{"formula": "dhcp cobalt", "case": "spins ferromagnetic", "expt.": "Co (phase not stated): ordered moment 1.71 μB (for Co, spin moment, 3d plus 4s, neutron diffraction)", "xc": "DFT-r2SCAN", "DOS near EF (about ±0.4 eV) [states/eV per atom]": 0.759, "spin polarization near EF [%]": -66.43, "maximum atom-resolved spin moment [μB]": 1.896}
{"formula": "Cd3Al2O6", "sg": "R3m", "xc": "DFT-PBEsol", "DOS near EF (about ±0.4 eV) [states/eV per atom]": 0.189, "modulus of rigidity (Hill average) [GPa]": 22.23, "E_VRH [GPa]": 63.33, "elastic constant C11 [GPa]": 157.9, "elastic constant C12 [GPa]": 120.4, "elastic constant C13 [GPa]": 110.5}
{"formula": "Au4Co3IrTe8", "sg": "R-3m, no. 166", "xc": "DFT-PBEsol", "DOS near EF (about ±0.4 eV) [states/eV per atom]": 0.405, "modulus of rigidity (Hill average) [GPa]": 19.80, "E_VRH [GPa]": 54.78, "elastic constant C11 [GPa]": 90.98, "elastic constant C12 [GPa]": 47.58, "elastic constant C13 [GPa]": 63.64}
{"formula": "Cu5Al7", "sg": "Amm2, no. 38", "xc": "DFT-r2SCAN", "DOS near EF (about ±0.4 eV) [states/eV per atom]": 0.300}
{"formula": "Fe10SnPb", "sg": "C2/m", "xc": "PBEsol+SOC", "DOS near EF (about ±0.4 eV) [states/eV per atom]": 0.849, "maximum atom-resolved spin moment [μB]": 2.604, "max. abs. orbital moment on a single atom [μB]": 0.082}
{"formula": "Ge5Se7", "sg": "C2/m", "case": "on the lattice of Sn5Se7", "xc": "DFT (LDA)", "remark": "doubtful: the average over energy may be far from the value at the Fermi level itself, and can even change the other way", "DOS near EF (about ±0.4 eV) [states/eV per atom]": 0.392}
{"formula": "sigma-phase Ta2Al", "case": "-2.4% biaxial strain in the (001) plane", "xc": "DFT-r2SCAN", "DOS near EF (about ±0.4 eV) [states/eV per atom]": 0.549, "total energy per atom referenced to zero strain [meV per atom]": 24.25, "average in-plane stress (tensile positive) [GPa]": -9.984}
{"formula": "V2GaS4", "sg": "I41/amd, no. 141", "case": "+1% uniaxial strain along [110]", "xc": "DFT-HSE06", "remark": "doubtful: the run may have ended in a false, metastable or unconverged electronic or spin state", "DOS near EF (about ±0.4 eV) [states/eV per atom]": 0.172}
{"formula": "ScCrB4", "sg": "Cmmm", "xc": "OFR2", "DOS near EF (about ±0.4 eV) [states/eV per atom]": 0.238}
{"formula": "Ca4Pt4Si3Ge", "sg": "R3, no. 146", "xc": "HSE12s", "DOS near EF (about ±0.4 eV) [states/eV per atom]": 0.211}
{"formula": "Cd3Y4Fe2", "sg": "P2/m", "case": "spins ferromagnetic", "xc": "DFT-PBEsol", "DOS near EF (about ±0.4 eV) [states/eV per atom]": 0.897, "spin polarization near EF [%]": -20.46, "maximum atom-resolved spin moment [μB]": 1.492}
{"formula": "TiPt4S4Se6", "sg": "P3m1, no. 156", "xc": "rev-vdW-DF2", "DOS near EF (about ±0.4 eV) [states/eV per atom]": 0.304}
{"formula": "Nb2VPd12", "sg": "I4/m, no. 87", "xc": "DFT-PBEsol", "DOS near EF (about ±0.4 eV) [states/eV per atom]": 0.886}
{"formula": "silicon-V", "case": "started as P6/mmm", "xc": "DFT-r2SCAN", "DOS near EF (about ±0.4 eV) [states/eV per atom]": 0.350}
{"formula": "YScZr6Cu4", "sg": "Pmm2", "xc": "r2SCAN+D3(BJ)-ATM", "DOS near EF (about ±0.4 eV) [states/eV per atom]": 0.893}
{"formula": "WCrPd6", "sg": "Pmm2", "case": "on the lattice of WCrNi6", "xc": "DFT-HSE06", "DOS near EF (about ±0.4 eV) [states/eV per atom]": 0.348, "maximum atom-resolved spin moment [μB]": 3.164}
{"formula": "MoReS4", "sg": "P-3m1", "xc": "r2SCAN+D3(BJ)", "DOS near EF (about ±0.4 eV) [states/eV per atom]": 0.524}
{"formula": "Pb6Hg2TeSSe6", "sg": "I4mm, no. 107", "xc": "DFT-PBEsol", "DOS near EF (about ±0.4 eV) [states/eV per atom]": 0.227}
{"formula": "Mn3PtPdNi7", "sg": "Pmmm, no. 47", "case": "at 1.5 GPa", "xc": "LDA+SOC", "DOS near EF (about ±0.4 eV) [states/eV per atom]": 1.206, "maximum atom-resolved spin moment [μB]": 3.057, "max. abs. orbital moment on a single atom [μB]": 0.032}
{"formula": "Sn2Cu5S7", "sg": "C2, no. 5", "case": "+2.4% biaxial strain in the (100) plane", "xc": "DFT-r2SCAN", "DOS near EF (about ±0.4 eV) [states/eV per atom]": 0.397, "total energy per atom referenced to zero strain [meV per atom]": 6.206, "average in-plane stress (tensile positive) [GPa]": 2.164}
{"formula": "Ag3Ge", "sg": "Pmmn, no. 59", "xc": "DFT-PBEsol", "DOS near EF (about ±0.4 eV) [states/eV per atom]": 0.265}
{"formula": "Fe3Pd2Ni", "sg": "Imma, no. 74", "xc": "DFT-PBEsol", "DOS near EF (about ±0.4 eV) [states/eV per atom]": 0.731, "spin polarization near EF [%]": -51.12, "maximum atom-resolved spin moment [μB]": 2.889}
{"formula": "Co4Pd5PtNi2", "sg": "P1, no. 1", "case": "P1 order with 35% unlike pairs", "xc": "DFT-PBEsol", "DOS near EF (about ±0.4 eV) [states/eV per atom]": 1.181, "spin polarization near EF [%]": -63.32, "maximum atom-resolved spin moment [μB]": 1.943, "relative energy vs. the P1 ordering with 40% heteroatomic pairs [meV per atom]": -0.191}
{"formula": "VMo3SSe7", "sg": "Pm", "xc": "DFT-PBEsol", "DOS near EF (about ±0.4 eV) [states/eV per atom]": 0.321}